DFT results

ScVO4 (scandium vanadate) (Cmcm), O_i; r²SCAN with HSE06 band edges; emission FWHM at 300 K for hole capture in charge state -2: 0.63 eV
ThBaBr6 (Pmma), Vac_Br, site 2f at 0.25 0.5 0.04; r²SCAN+rVV10 with HSE06 band edges (remark: further charges may be stable); emission FWHM at 300 K for hole capture in charge state 0: 0.42 eV
Al3GaAs4 (P-43m), Vac_Al; r²SCAN with HSE06 band edges (remark: further charges may be stable); 300 K emission peak width (FWHM) for capture of a CBM electron by the 0 charge state: 0.24 eV
WBa2O3F4 (Cc), La_Ba, site 4a at 0 0.12 0; r²SCAN with HSE06 band edges (remark: further charges may be stable); emission FWHM at 300 K for hole capture in charge state 0: 0.72 eV